Computed values

Crystal & Case & Functional & Remark & Result \\
\hline
(010) surface of NiSi (indexed in Pnma with b as the shortest axis), initially clean, following adsorption of 3.5 nitrogen atoms per nm² & reaction 1/2 N2(g) → N(surface), in-plane supercell area: 1.13 nm2 & r2SCAN+rVV10 & not checked against measurements; a rebuilt layer, which a real surface needn't reach; the starting surface has a lower form & mean reaction energy between zero coverage and this coverage -1.23 eV; average reaction energy from 0.9 per nm² to this coverage -1.25 eV \\
fluorinated m-ZrO2 (001) surface, bridging F density 7.5 nm⁻², following replacement of 5.6 O nm⁻² at 2 F per O & reaction O(surface) + F2(g) → 2 F(surface) + 1/2 O2(g), in-plane supercell area: 1.07 nm2 & RPBE//r2SCAN+rVV10 & not checked against measurements & mean reaction energy between zero coverage and this coverage -3.93 eV \\